Simulation summary

* Mn6C2O in P42/mnm: r2SCAN+rVV10 average volume per atom 11 Å³/atom
* rhombohedral Y8FeSb3Te4 in R-3m, No. 166: MACE-MPA-0 (machine-learned potential) bulk modulus B 55 GPa
* Al4SiC4 in P63mc, -2% uniaxial strain along [0001]: SevenNet-l3i5 (machine-learned potential) energy relative to the unstrained structure 4.339 meV per atom, σ_uniaxial (tensile > 0) -5.991 GPa
* MgCd5S3Te3 in P3m1: PET-OMAD-S (machine-learned potential) elastic stiffness coefficient c44 7.45 GPa, Poisson's ratio (Voigt–Reuss–Hill average) 0.389, aggregate compressional wave velocity VP 3.477 km s⁻¹, aggregate shear-wave velocity VS 1.484 km s⁻¹, ΘD (elastic) 162.6 K
* Ga7AlTe3Se5 in P3m1, +1.5% biaxial strain in the (0001) plane, other dimensions held: HSE06+D3(BJ) calculated band gap 1.1 eV
* hexagonal gold(I) cyanide in P6mm, No. 183: r2SCAN+D3(BJ) average volume per atom 16 Å³/atom
* trigonal HfZr3Sn2As2 in P3m1, No. 156: DFT (r2SCAN) bulk modulus B 108 GPa
* trigonal Hf3SnS5Se3 in P3m1, No. 156: PET-OMat-S (machine-learned potential) (remark: doubtful: it includes the strain energy of another functional's geometry) heat of formation -1.2 eV atom⁻¹